hybrid DFT (HSE06) run on BaBi2 [C2/m] finished: relative total energy (P21/m phase taken as zero) = 83.56 meV atom⁻¹
LDA+SOC run on VHg [R-3m, rhombohedral] (remark: not the ground state; doubtful: it includes the strain energy of another functional's geometry) finished: relative total energy (P21/m phase taken as zero) = 210.9 meV atom⁻¹